DFT results

At the PBEsol, harmonic level, hafnium beryllium silicide (HfBeSi) [P63/mmc] (element: Hf) shows a DFT-PBEsol per-axis ⟨u²⟩^(1/2) of Hf at T = 298 K of 0.055 Å.